Simulation summary

SrIn6Sn4 (space group P-6m2) by r2SCAN => Vzz(Sr) -1.46 ×10²¹ V/m², ηQ(Sr) 0.00, modulus of the strontium nuclear quadrupole coupling e²Qq/h 10.8 MHz, frequency of the uppermost Sr NQR line 1.80 MHz
BaY2ZnO5 (space group Pnma, No. 62) by HSE06 => computed VBM–CBM gap 4.71 eV
Sc4Ru3Pt (space group R-3m, No. 166) by r2SCAN => N(EF) including spin-orbit coupling 0.47 per eV per atom, cohesive energy including spin-orbit coupling 5.76 eV/atom
Cs2Pt3Se4 (space group Fmmm, No. 69) by r2SCAN+rVV10 shifted to the HSE06 gap => refractive index along the a axis at 589 nm 2.89, b-axis refractive index at 589 nm 2.93, c-axis refractive index at 589 nm 2.97